With transition-state theory on optB88-vdW//r2SCAN+rVV10, we obtain for bis(ethylbenzene)molybdenum adsorbed on a full inhibitor layer of butanal (bound by butanal → C4H7O* + ½ H2; 4.0 per nm²) on bare W(110) surface (1.48 nm² cell) (remark: not checked against measurements; with estimated vibrations) an activation energy for molecular desorption from the Arrhenius equation at 250 °C of 0.91 eV, a log10 of the molecular desorption rate constant in s⁻¹ at 150 °C of 7.6, a log10 of the molecular desorption rate constant in s⁻¹ at 250 °C of 9.7 and a log10 of the molecular desorption rate constant in s⁻¹ at 350 °C of 11.1.
Calculations on the asymmetric 38° grain boundary (-1 0 -2)/(-3 0 -1) in C54 TiSi2 (with a the shortest axis and c the longest) with r2SCAN yield a radius of the largest sphere containing no nuclei of 2.11 Å.
With RPBE on r2SCAN+rVV10 geometries, we obtain for one Pt atom on free-standing pristine monolayer GaS (remark: not checked against measurements) a through-sheet diffusion barrier from the deepest site of 2.60 eV.
Calculations on antipolar orthorhombic (Pbca) HfO2 with Al on 12.5% of the cation sites and compensating vacancies on 3.12% of the O sites, with the dopants clustered on neighbouring sites (stress-free, Hf28Al4O62 cell) with r2SCAN+rVV10 (remark: not checked against measurements) yield an energy difference from the polar Pca2_1 phase, E − E(Pca2_1) of -15.1 meV per formula unit.
Calculations on the 11 non-hydroxyl O atoms (those within 4 Å of the defect) at interstitial H (charge -1; as a hydroxyl; nearest metals Ga at 2.2 Å, In at 2.5 Å, Zn at 2.6 Å, Ga at 2.7 Å and Ga at 2.8 Å) in InGaZnO4 (amorphous, quench rate = 3 K/ps) with r2SCAN (remark: not checked against measurements; a learned potential made the glass; it may ionize in a larger cell; metals trap two of the electrons, and in HSE06 such forms are almost never as stable as charge +1; includes a lasting rearrangement of the glass; without the cell's charged background, about 0.2 eV higher per unit of positive charge) yield a mean O 1s binding energy shift in the initial-state approximation, relative to the same atoms without the defect of 0.04 eV.
With RPBE//rev-vdW-DF2, we obtain for the growth of solid Pt2Si from vapor-phase reactants (2 PtCl2(CO)2 + 8 SiHCl3 → Pt2Si + 7 SiCl4↑ + 4 CO↑ + 4 H2↑) (remark: this method missed its lab check, putting depositions too far uphill) a reaction energy from total electronic energies of -1.77 eV, a reaction free energy ΔG(T = 200 °C, pi = 1 bar for each gas) of -4.41 eV, a reaction free energy ΔG(T = 300 °C, pi = 1 bar for each gas) of -4.89 eV and a reaction free energy ΔG(T = 400 °C, pi = 1 bar for each gas) of -5.36 eV.
Calculations on the surface reaction CH3CCHC(CH2)O(ads) + O(ads) → CH3CCHC(CH)O(ads) + OH(ads) on Mo(321) with RPBE//rev-vdW-DF2 (remark: not checked against measurements) yield an energy change of the surface reaction, each species adsorbed on its own of 0.57 eV.
With RPBE//rev-vdW-DF2, we obtain for NO adsorbed on the Ni/Si termination of NiSi(111) (remark: the same calculation in rev-vdW-DF2 missed its lab check on binding energies) a harmonic Gibbs free energy of adsorption at 10 Pa and 200 °C of -0.62 eV, a harmonic Gibbs free energy of adsorption at 10 Pa and 300 °C of -0.36 eV and a harmonic Gibbs free energy of adsorption at 10 Pa and 400 °C of -0.09 eV.
Calculations on an O atom (bonded to 4 Zn; 3.66 Å from the defect) at interstitial H (charge +1; as a hydroxyl; nearest metals Zn at 2.5 Å, Zn at 2.7 Å, Zn at 2.8 Å, Ga at 2.8 Å and Ga at 3.1 Å) in amorphous Ga-Zn-O with Ga:Zn = 1:2 with LAK on r2SCAN geometries (remark: such values missed their lab check; a learned potential made the glass; includes a lasting rearrangement of the glass) yield a nuclear quadrupole coupling constant C_Q of ¹⁷O of 1.82 MHz.
Calculations on the 13 non-hydroxyl O atoms (those within 4 Å of the defect) at interstitial H (charge +1; as a hydroxyl; nearest metals Zn at 2.4 Å, In at 2.7 Å, In at 2.9 Å, In at 2.9 Å and In at 2.9 Å) in amorphous indium gallium zinc oxide with an atomic ratio of In:Ga:Zn = 5:1:3 with r2SCAN (remark: not checked against measurements; a learned potential made the glass; includes a lasting rearrangement of the glass; without the cell's charged background, about 0.2 eV higher per unit of positive charge) yield a mean O 1s binding energy shift in the initial-state approximation, relative to the same atoms without the defect of -0.13 eV.
Calculations on Nb on Si's site in α-quartz SiO2 (P3221) (net spin 0 μB at charge +1 and 1 μB at charge 0) with DD-r2SCAN (remark: such values missed their lab check) yield a PL band width W(0 K) for hole capture by the 0 state of 0.67 eV.
With ωB97M-V//ωB97X-D3(BJ), we obtain for the gas-phase abstraction Cu(iPr-amd) + Cl → Cu(CH3CH(CH2)NC(CH3)NCH(CH3)CH3) + HCl (iPr-amd: N,N'-diisopropylacetamidinate) (remark: this method missed its lab check on transition metals' reaction enthalpies) a ΔH of reaction at 298 K of -33.4 kJ mol⁻¹, a molar Gibbs energy change on reaction at 100 °C and a pressure of 1 bar of -37.6 kJ mol⁻¹, a molar Gibbs energy change on reaction at 200 °C and a pressure of 1 bar of -39.0 kJ mol⁻¹, a molar Gibbs energy change on reaction at 300 °C and a pressure of 1 bar of -40.5 kJ mol⁻¹ and a molar Gibbs energy change on reaction at 400 °C and a pressure of 1 bar of -42.0 kJ mol⁻¹.
With RPBE on rescaled rev-vdW-DF2 geometries, we obtain for substitutional Br at a site 1.9 Å below the Pd(100) surface (Br relaxes off the site) (remark: the same calculation in rev-vdW-DF2 missed its lab check on pure metals; metastable, as the impurity lies over 1 eV lower away from the site) a ΔE for host + HBr(g) → host with Br replacing one Pd + ½ H2(g) + Pd(s) of 1.47 eV and a segregation energy E_seg with respect to the same type of site at a depth of 3.9 Å (negative if this site is favoured) of -0.42 eV.
Calculations on gaseous MgCp(NCO) (name: (cyclopentadienyl)(isocyanato)magnesium) with ωB97M-V//ωB97X-D3(BJ) (remark: not checked against measurements) yield a first vertical ionization energy of 9.34 eV, a first adiabatic ionization energy of 8.88 eV, an adiabatic electron affinity (AEA) of 0.28 eV and a vertical detachment energy of the anion of 1.12 eV.
Calculations on the isolated neutral P–Co diatomic system (lowest electronic state found, relative to the separate atoms) with scalar-relativistic PBE0 (remark: not checked against measurements) yield an interaction potential at an internuclear distance of 1.8 Å of -1.357 eV and an interaction potential at an internuclear distance of 2 Å of -2.056 eV.
With ωB97M-V/SMD//B3LYP-D4, we obtain for the reaction Si(OH)3-SiH3 + HF (Si-Si cleavage, aqueous, Si cluster model) (4 further explicit waters, etchant at 1 mol/L, associative path) (remark: this method missed its lab check) a gas-phase electronic contribution to the activation free energy at 25 °C of 21.5 kJ mol⁻¹, a ΔΔG‡_solv (continuum model, 25 °C) of -13.6 kJ mol⁻¹, a zero-point energy contribution to the Gibbs free energy of activation at 25 °C of 6.8 kJ mol⁻¹, a thermal enthalpy part of the Gibbs energy barrier at 25 °C of 0.2 kJ mol⁻¹ and an entropic component of the activation free energy (−TΔS, 25 °C) of 51.1 kJ mol⁻¹.
Calculations on silicon diffusing interstitially in Ti2AlN (titanium aluminum nitride) (P63/mmc) with PBEsol on r2SCAN geometries (remark: not checked against measurements) yield a migration energy in the (001) plane of 0.36 eV, an upper bound on the migration barrier for three-dimensional diffusion of 6.92 eV and a formation energy of the highest transition state for Si migration, referenced to bulk Si of 1.72 eV.
Calculations on a surface Zn atom (bonded to 4 O; 1.3 Å below the adsorbate-free surface's top heavy atom; one of 4 alike) beside reacted InMe3 (split into C2H6In (on O) and CH3 (on Zn)) on hydroxylated wurtzite ZnO(0001), with 5.6 bridging OH per nm² (coverage 0.92 per nm²) with r2SCAN+rVV10 (remark: the slab has an unscreened polarization field; other products may be lower) yield a length of the shortest zinc–oxygen bond of 1.96 Å and a max. Zn-O bond distance of 2.05 Å.
Calculations on wurtzite ZnO doped with 66.7% Mg on the cation sites ((0001) film at 0% biaxial strain, one quasi-random Mg32Zn16O48 cell, uniform polarization reversal through the layered hexagonal structure) with r2SCAN yield a Ps = ΔP/2 along the c axis of 78.4 μC/cm2.
With RPBE//rev-vdW-DF2, we obtain for CHCC* → CH* + C2* on Co/Si-terminated CoSi(100) an activation barrier relative to the adsorbed reactant of 1.75 eV.
With r2SCAN on r2SCAN+rVV10 geometries, we obtain for a surface O atom (bonded to 2 Al, and to Al of the adsorbate; accepting an H bond from O; level with the adsorbate-free surface's top heavy atom) beside the adsorbed product of the step O-AlMe2* + H2O → O-AlMe(OH)* + CH4 (earlier: AlMe3 monomer binds at O-H and loses Me as CH4) on hydroxylated α-Al2O3(0001), with 15.3 bridging OH per nm² (coverage 0.73 per nm²) (remark: the product may have lower forms) a Bader charge on O in the ground state of -1.64 e and a Bader charge of O with the core hole (hole charge included) of -0.93 e.
With scalar-relativistic CCSD(T), we obtain for an isolated pair of neutral Y and Ru atoms (lowest electronic state found, head-on collision, by centre-of-mass energy) (remark: not checked against measurements; less sure, as one determinant describes the pair poorly) a minimum internuclear distance at a collision energy of 1 eV of 1.658 Å and a minimum internuclear distance at a collision energy of 3 eV of 1.610 Å.
Calculations on a C atom (in C2H7N, which has no bond to the surface; bonded to 3 H and N; one of 2 alike) of reacted Sn(NMe2)4 (split into C6H20N3Sn (with H2 from the slab, with no bond to the surface) and C2H7N (with H from the slab, with no bond to the surface)) on fully oxygen-covered TiN(111), with the O adatoms extending the N sublattice and a third of them carrying H (coverage 1.08 per nm²) with PBEsol ΔSCF on r2SCAN+rVV10 geometries (remark: not checked against measurements; an idealized termination; other products may be lower; the hole is probably overscreened in this small cell) yield a vacuum-referenced C 1s binding-energy shift (using the adsorbate-free surface work function) relative to C bonded to 3 H and N in gaseous Sn(NMe2)4 of -1.32 eV.
Calculations on HF adsorbed on hydroxylated MgO(111), with 13.1 bridging OH per nm² (coverage 1.09 per nm², intact) with r2SCAN+rVV10 (remark: at best metastable, as a reacted form is lower in r2SCAN+rVV10) yield a net Bader charge of the adsorbate of -0.10 e and an adsorbate-induced shift of the vacuum level of 1.24 eV.
With HSE06, we obtain for oxygen interstitial (O_i) in amorphous Ga2O3 (at a site where it rests at charge 0 as a peroxide ion, with O bonded to Ga at 1.92 Å, Ga at 2.08 Å, and O bonded to Ga at 1.89 Å, Ga at 2.10 Å) (remark: a learned potential made the glass; not checked against measurements, and a related check on crystals missed; the RPA puts such levels lower in energy; one site in one model; includes a lasting rearrangement of the glass) a transition level ε(2-/0) measured down from the CBM of 1.67 eV.
Calculations on stepped Rh(211) with one Rh atom at a depth of 4.5 Å replaced by Sn with BEEF-vdW on rescaled rev-vdW-DF2 geometries (remark: the same calculation in rev-vdW-DF2 missed its lab check on pure metals) yield a Sn-for-Rh substitution energy vs. α-Sn(s) and Rh(s) of -0.49 eV.
Calculations on the reaction O-H* + Ru(tmm)(CO)3 → O-Ru(CO)3(tmm·H)* (Ru(tmm)(CO)3 = tricarbonyl(trimethylenemethane)ruthenium) on amorphous WO3 slab with a surface OH density of 4.1 per nm², modeling the native oxide on tungsten (1.46 nm² cell) with HSE06-D3(BJ)//r2SCAN+rVV10 (remark: r2SCAN+rVV10 missed its lab check on barriers; one patch of a glass that a learned potential made) yield an energy barrier with respect to the adsorbed state of 0.82 eV and a transition-state level, with the zero of energy at the separated reactants of 0.18 eV.
With LDA, we obtain for perovskite (SrTiO3)_8 containing 3 substitutional Sn at Ti positions (one quasi-random cell, stress-free, space group P1, pseudocubic axes a ≤ b ≤ c) (remark: the same calculation in r2SCAN+rVV10 missed its lab check; functionals disagree on how polar it is; the cell is polar, so this may be a frozen ferroelectric's response; omits the quantum motion that keeps real SrTiO3 non-polar) a soft-mode wavenumber along a of 60 1/cm, a polar soft-mode frequency ωSM along b of 60 1/cm, an ω_soft (E ∥ c) of 87 1/cm, a fractional soft-mode contribution to ε_ion along a of 0.11, a relative contribution of the soft mode to the lattice dielectric constant along b of 0.33 and a soft-mode share of the c-axis lattice permittivity of 0.14.
With HSE06-D3//r2SCAN+rVV10, we obtain for Pt(MeCp)Me3 adsorbed on hydroxylated monoclinic ZrO2(-111), with 4.5 bridging OH per nm² (coverage 0.75 per nm², intact) (remark: not checked against measurements) an Ead (negative values indicate attraction to the surface) of -1.10 eV.
Calculations on AlCl3 adsorbed on Cl-terminated Si(111), with one Cl on each top Si atom (coverage 0.87 per nm², intact) with ωB97M-V//r2SCAN+rVV10 (remark: not checked against measurements) yield a ΔE_ads relative to ½ Al2Cl6(g) of 0.28 eV.
With HSE06 on r2SCAN geometries, we obtain for an In atom (bonded to 5 O; to 6 O without the defect; 2.31 Å from the defect) at an O vacancy (charge 0; the missing O was bonded to 1 In and 2 Ga; nearest metals Ga at 1.5 Å, Ga at 1.6 Å, In at 2.3 Å, Zn at 3.1 Å and Ga at 3.4 Å) in amorphous indium gallium zinc oxide with an atomic ratio of In:Ga:Zn = 1:1:2 (remark: such values missed their lab check, which had only other elements; a learned potential made the glass) a C_Q (e²qQ/h) of ¹¹⁵In of -305 MHz.
Calculations on gaseous Ni(CO)3(NMe3)⁻ (doublet, in loosely held pieces, anion of: tricarbonyl(trimethylamine)nickel) with ωB97X-D3(BJ) yield a charge on the Ni atom from Hirshfeld population analysis (HPA) of -0.20 e and a Ni Hirshfeld spin population of 0.10.